Calculated properties

Task: estimate the PBE+D3(BJ) result for a sheet of TiSSe in P-3m1 (4 layers).
Answer: cleavage energy E$_{cl}$ 0.53 J m⁻²

Task: estimate the PET-OMAD-S+D3(BJ) (machine-learned potential) result for an ultrathin sheet of trigonal ordered GaSe$_{0.5}$S$_{0.5}$ in P3m1 (thickness of 3 layers).
Answer: cleavage energy E$_{cl}$ 0.49 J m⁻²

Task: estimate the PBE+D3(BJ) result for a sheet of HfZr2Se6 in C2/m (1 layer).
Answer: cleavage energy E$_{cl}$ 0.44 J m⁻²

Q: What does rev-vdW-DF2 give for an ultrathin sheet of hexagonal boron nitride in P$\bar{6}$m2 (thickness of 3 layers)?
A: The cleavage energy E$_{cl}$ is 0.38 J m⁻².

Task: estimate the rVV10 result for a nanosheet of NbWTe4 in Cm (2-layer slab).
Answer: cleavage energy E$_{cl}$ 0.49 J m⁻²

Task: estimate the PBE+D3(BJ) result for a sheet of 3R-NbS2 in R3m (1 layer).
Answer: cleavage energy E$_{cl}$ 0.55 J m⁻²

Q: What does PET-OMAD-S+D3(BJ) (machine-learned potential) give for a sheet of W4Se7S in R3m (1 layer)?
A: The cleavage energy E$_{cl}$ is 0.90 J m⁻².

Q: What does PBE+D3(BJ) give for an ultrathin sheet of 4H-tin disulfide (thickness of 4 layers)?
A: The cleavage energy E$_{cl}$ is 0.34 J m⁻².